Calculated properties

At the HSE level, orthorhombic Hf3N8Sc2Zr3 (space group Fmmm) (remark: doubtful: it includes the strain energy of another functional's geometry) shows a formation energy of -1.98 eV/atom.
At the rev-vdW-DF2 level, a neutral Au-on-Ca antisite in CaAuAl (space group Pnma) (24-atom cell, from the pure elements) (remark: doubtful: it includes the strain energy of another functional's geometry) shows a formation energy of 1.45 eV.
At the SCAN+rVV10 level, the (100) surface of Ga2Al5N7 (space group C2/m) (9.1 Å film) (remark: doubtful: the cells may differ in a second way, such as a distortion that only some of them made, so their differences needn't come from the stated change) shows an ionization potential of 5.15 eV.
At the r²SCAN+D3(BJ) level, the point defect Zr_Ta in 1T-tantalum disulphide (space group P-3m1) (25% Zr) shows a density of states within about 0.4 eV of the Fermi level of 0.428 states/eV per atom.
According to DD-r²SCANH, the point defect C_Ge (site 2 of 2) in rhombohedral Ge2Si9Sn (space group R3) (1 in 8) has a theoretical widest gap near the Fermi level of 0.982 eV and a theoretical gap between filled and empty levels of 0.982 eV.
According to HSE, monoclinic As2BaMnO8(100) surface (space group C2/m) (8.1 Å film) (remark: not the ground state) has a magnetic moment of 0.08 μB/atom.
According to SG4, the neutral point defect Al_Pd (next to 4 Pd and 8 Pt) in tetragonal AlPd3Pt4 (space group I4/mmm) (32-atom cell, from the pure elements) (remark: doubtful: it includes the strain energy of another functional's geometry) has a formation energy of -2.26 eV.
According to HSE, tetragonal P3Pd4SbSr2 (space group P-4m2) has a density of states within about 0.4 eV of the Fermi level of 0.389 states/eV per atom.
At the optB88-vdW level, a 2D sheet of monoclinic F6InRh (space group C2/m) (1 layer) shows an ionization potential of 7.56 eV.
According to r²SCAN+SOC, rhombohedral Ag2Al3Cu2 (space group R3m) has a density of states within about 0.4 eV of the Fermi level of 0.259 states/eV per atom.
At the MS-B86bl level, the neutral point defect Zr_Pt (next to 8 Mg and 4 Pt) in tetragonal Mg2Pt3Zr (space group P4/mmm) (24-atom cell, from the pure elements) (remark: doubtful: it includes the strain energy of another functional's geometry) shows a formation energy of 2.89 eV.
At the rVV10 level, the neutral point defect V_Te in monoclinic Hf2Se3Te (space group Pm) (24-atom cell, from the pure elements) shows a formation energy of 2.43 eV.
At the HSE level, hexagonal Ca2IrMg3(10-10) surface (space group P6_3/mmc) (5.1 Å film) (remark: doubtful: it includes the strain energy of another functional's geometry) shows a surface energy of 0.69 J/m2.
According to GGA-PBEsol, the (10-11) surface of RhPt4 (space group R-3m) (7.1 Å film) has a work function of 5.63 eV.
According to HSE, monoclinic HKSn(010) surface (space group P2_1/m) (6.9 Å film) has a theoretical band gap of 1.65 eV.
According to BEEF-vdW, spinel zinc gallium oxide has a volume of 10.9 Å³/atom.